Simulation summary

Within DFT (r2SCAN), Sr on Hf's site in HfO2 (space group P42/nmc) (remark: this charge state isn't settled) is found to have a nearest-neighbour Sr–O distance, charge state 0 of 2.35 Å and an off-center distance of the Sr dopant, charge state 0 of 0.11 Å.